Simulation summary

compound & space group & case & theory & remark & result \\
\hline
YLuO₄ & Cm & - & HSE06 hybrid DFT & - & calculated minimum direct energy gap 5.966 eV \\
AuRuNb₆ & Pm3̄ & Ag at the Au position, 1 in 4 & r2SCAN meta-GGA & - & ΔE_sub 1.3 eV \\
Cd₂SeTe & Cm & In at the Cd position (site 3 of 4), 1 in 16 & DFT (PBEsol) & - & calculated largest eigenvalue gap in the neighborhood of the Fermi level 0.243 eV; calculated HOMO-LUMO energy gap ΔEHL 0.000 eV \\
Ni₃Rh₂ & - & (001)-cut slab, about 13 Å thick ({110} on the underlying cubic axes), with Co for the outermost Ni & HSE06 hybrid DFT & - & net spin moment 1.2 Bohr magnetons per atom \\
Al₂PtSrSi & I4mm & neutral Pt-on-Al antisite defect, 25-atom cell, from the pure elements & PET-OMat-S (machine-learned potential) & - & formation energy E_f -0.1 eV \\
RuCo₄Mn & Amm2 & - & r2SCAN meta-GGA & - & net spin moment 1.5 Bohr magnetons per atom \\
(112̄0) wurtsalt ZrZnN₂ surface & - & 4.9 Å film & HISS & doubtful: it includes the strain energy of another functional's geometry & γ_surf 1.8 J/m2 \\
Sn₂Ge₅ & P1 & neutral Ge-on-Sn antisite defect (site 2 of 4), 28-atom cell & DFT-LDA & - & near-Fermi-level density of states (DOS, window half-width ≈ 0.4 eV) 0.072 states/eV per atom \\
Fe7Pt6 & R-3m & - & MEAM (force field) & - & single-crystal elastic constant C44 123.4 GPa; Poisson's ratio νH in the Hill approximation 0.280; longitudinal wave speed cL in a polycrystal 5.020 km/s; transverse sound velocity vt of the polycrystalline aggregate 2.777 km/s; θD^el 390.2 K \\
M'-TaYO₄ & P2/c & Ca at the Ta position, 1 in 4 & r2SCAN meta-GGA & - & total spin moment per cell 3 μB \\
Ta12Cr & R-3m & (10-11) surface, 13.8 Å film & HSE06 hybrid DFT & - & calculated bandgap 0.0 eV \\
In₃SeF₇ & P3m1 & - & DFT-LDA & - & softest optical mode frequency at q = 0 (negative if unstable) 38.52 cm^-1 \\